With DFT (r2SCAN), we obtain for Ti5In2Ga [I4/mmm, no. 139] a formation energy of -0.29 eV/atom.